LAK on r2SCAN geometries predicts that an O atom (bonded to 3 In; 1.58 Å from the defect) at interstitial H (charge -1; as a hydroxyl; nearest metals In at 2.5 Å, Zn at 2.5 Å, In at 2.6 Å, In at 2.7 Å and In at 3.0 Å) in amorphous In-Zn oxide (In:Zn = 2:1) (remark: such values missed their lab check; a learned potential made the glass; it may ionize in a larger cell; metals trap two of the electrons, and in HSE06 such forms are almost never as stable as charge +1) has a ¹⁷O QCC (C_Q) of 4.24 MHz.